SrPbZrTiO6 (Pmm2); r²SCAN; average distance between Sr and its 4 nearest neighbours 2.656 angstrom